SnPt₂SiSe₂ (P2₁) / r²SCAN+rVV10 / modulus of elasticity in shear 69 GPa / E 176 GPa
SnZn₄S₆ (C222) / DFT-r2SCAN / modulus of elasticity in shear 30 GPa / E 75 GPa
Nb₅Ti₃Ba₂O₁₂ (P4mm) / DFT-r2SCAN / modulus of elasticity in shear 109 GPa / E 275 GPa
Pd₃CaB (R3m) / DFT-r2SCAN / modulus of elasticity in shear 26 GPa / E 74 GPa
Sn₂GaSi₂ (I4̄) / r²SCAN+rVV10 / modulus of elasticity in shear 19 GPa / E 52 GPa
HgCaSi (F4̄3m) / r²SCAN+rVV10 / modulus of elasticity in shear 29 GPa / E 73 GPa
BaLiP (P6₃/mmc) / r²SCAN+rVV10 / modulus of elasticity in shear 32 GPa / E 77 GPa
MoTi₂Si (Ama2) / DFT-r2SCAN / modulus of elasticity in shear 77 GPa / E 202 GPa
palladium(IV) oxide (Pnma) / r²SCAN+rVV10 / modulus of elasticity in shear 67 GPa / E 174 GPa
Bi₃Pb₄ (I4̄3d) / r²SCAN+rVV10 / modulus of elasticity in shear 11 GPa / E 30 GPa
FeMnSi₄ (Cmce) / DFT-r2SCAN / modulus of elasticity in shear 128 GPa / E 309 GPa
HgTe₂ (P3₂21) / r²SCAN+rVV10 / modulus of elasticity in shear 14 GPa / E 34 GPa
PdZn₂HgO₄ (P2/m) / DFT-r2SCAN / modulus of elasticity in shear 14 GPa / E 37 GPa
VBa₃KSb₄ (P4̄3n) / DFT-r2SCAN / modulus of elasticity in shear 13 GPa / E 33 GPa
K2Cd2Te3 (C2/c) / r²SCAN+rVV10 / modulus of elasticity in shear 11 GPa / E 27 GPa
Os₂HfSc (Fm3̄m) / DFT-r2SCAN / modulus of elasticity in shear 103 GPa / E 265 GPa